Simulation summary

crystal & symmetry & functional & remark & FePt$_{2}$Ni–FeCo$_{2}$Ni mixing energy (Pmm2 endmembers as reference) [meV/atom] \\
\hline
Fe$_{2}$Co$_{3}$PtNi$_{2}$ & Fmm2 & PBE & doubtful: it includes the strain energy of another functional's geometry & -6.862 \\